Computed values

Na2Zn3Te4 (P-43m), +1% biaxial strain in the (111) plane by LDA → m_e* 0.09 m₀
hexagonal PbSi4C7 (P-6) by PBE+D3(BJ) (remark: doubtful: the gap is so narrow that the bands may be inverted) → m_e* 0.05 m₀
La3Ge2N3O4 (Immm) by PBE → m_e* 0.27 m₀
Cd2B2O5 (P-1), +1.5% biaxial strain in the (010) plane by PBE → m_e* 0.43 m₀
ZnSiN2 (P21/c) by PBE → m_e* 0.31 m₀
rhombohedral Al2PAs (R3m) by PBE+D3(BJ) → m_e* 0.32 m₀
trigonal ZrSi3C4 (P3m1) by PBEsol → m_e* 0.23 m₀
Ge2SbScTe5 (P3m1) by rev-vdW-DF2 (remark: doubtful) → m_e* 0.55 m₀